Calculated properties

A Zn atom (bonded to 3 O and 1 H; to 4 O without the defect; 1.99 Å from the defect) at an O vacancy holding one H (charge +1; as H on metal; the missing O was bonded to 2 In and 2 Zn; nearest metals Zn at 2.0 Å, In at 2.2 Å, Zn at 2.2 Å, In at 2.3 Å and Ga at 3.7 Å) in non-crystalline In–Ga–Zn oxide with [In]:[Ga]:[Zn] = 5:1:6 was studied in DFT-r2SCAN (remark: not checked against measurements; a learned potential made the glass; without the cell's charged background, about 0.2 eV higher per unit of positive charge; with the core hole its sign may differ), where its initial-state Zn 1s core-level binding energy shift relative to the Zn average in the defect-free film equals 0.69 eV and its ΔEB(Zn 1s, initial state) with respect to the same site in the defect-free cell equals 0.82 eV.